zavaritskite (bismuth oxide fluoride) (P4/nmm, no. 129), (001) slab by r2SCAN → surface energy 0.2 J m⁻²
TiVC2 (Fd-3m, no. 227) by r2SCAN → G-modulus 218 GPa, elastic modulus (E) 524 GPa
Cd31CmPTe23S8 (Cm) by r2SCAN+rVV10 (remark: the magnetic order is undecided) → maximum atomic magnetic moment μ_max 6.70 μB, magnetization 0.04 T, E(lowest non-FM order) − E(FM) 0.0 meV per magnetic atom
Ru5ZnAl7 (P4/nmm, no. 129) by r2SCAN → mean E_vac for a set of vacancies 1.91 eV